{"compound": "zinc-blende ZnO (1 1 0)", "system": "9.8-Å-thick slab", "method": "PBE+D4", "ionization potential (IP) [eV]": 6.02, "experiment": "ZnO (P63mc): ionisation energy = 7.92 eV"}
{"compound": "3R-GaSe", "system": "isolated sheet, N = 3 layers", "method": "DFT (LDA)", "remark": "doubtful", "ionization potential (IP) [eV]": 5.53, "experiment": "GaSe (phase not stated): ionisation energy = 5.4 eV"}
{"compound": "zinc-blende CdS (1 1 0)", "space_group": "F-43m, #216", "system": "6.2-Å-thick slab", "method": "SCAN", "ionization potential (IP) [eV]": 6.13, "experiment": "CdS (phase not stated): ionisation energy = 6.7 eV (single crystal, (110) face, 1x1 surface)"}
{"compound": "cuprite-type Ag2O (1 1 1)", "system": "10.9-Å-thick slab", "method": "revPBE", "ionization potential (IP) [eV]": 4.94}
{"compound": "tetragonal LaNbO4 (0 0 1)", "system": "11.5-Å-thick slab", "method": "vdW-DF2", "ionization potential (IP) [eV]": 7.00}
{"compound": "AlCl3", "space_group": "C2/m, #12", "system": "isolated sheet, N = 3 layers", "method": "r2SCAN+rVV10", "ionization potential (IP) [eV]": 8.16}
{"compound": "Bi2O2Se (1 0 1)", "space_group": "I4/mmm, #139", "system": "7.4-Å-thick slab", "method": "DFT (r2SCAN)", "ionization potential (IP) [eV]": 4.96, "experiment": "Bi2O2Se (I4/mmm): ionisation energy = 5.1 eV (n-type, valence band level)"}
{"compound": "matlockite (PbFCl)", "system": "(1 0 0) surface plane, 6.1-Å-thick slab", "method": "HSE06@PBE", "ionization potential (IP) [eV]": 6.97}